Within DFT-PBEsol, TiHf11N16 in Pm (remark: doubtful: the cell and its end members may not have kept one structure) is found to have an alloy formation enthalpy from the Pnma parent compounds Hf3N4 and Ti3N4 of 3.760 meV/atom.